* Mo(CO)6 adsorbed on amorphous SiO2 with 4.1 F per nm², coverage 0.69 per nm², intact: r²SCAN+rVV10 (remark: one small patch, and a learned potential made the glass; the surface is metastable, as it has a lower form) E_def,surf 0.02 eV, distortion energy of the adsorbate, E_dist,ads 0.04 eV, interaction energy of the deformed adsorbate and surface -0.72 eV, dispersion component of the adsorption energy from the nonlocal correlation functional -0.50 eV